Calculated properties

AlO (Imm2), on the lattice of GaO | r2SCAN-L | hole mass (harmonic mean over directions): 1.325 m_e